First-principles data

monoclinic AuCl6PdTl [Cm] was studied in r²SCAN+rVV10, where its mh at 3° to [100] equals 3.5 m0, its hole effective mass along the b axis equals 4.5 m0 and its effective hole mass along a direction tilted 3° from the normal to the a–b plane equals 8.8 m0.

Within r²SCAN, CeCuInS3 [Cmcm] is found to have a hole effective mass along the b axis of 0.65 m0, an a-axis hole mass mh,a of 0.93 m0 and a hole effective mass along c of 1.7 m0.

Within r²SCAN, Ruddlesden–Popper Al2Nd2O7Sr is found to have a hole effective mass in the ab plane of 0.95 m0.

Within r²SCAN+rVV10, monoclinic ErK2PrSe4 [P2/m] is found to have an a-axis hole mass mh,a of 0.53 m0, a hole effective mass along the b axis of 0.54 m0 and a mh* (⊥ ab plane) of 2.8 m0.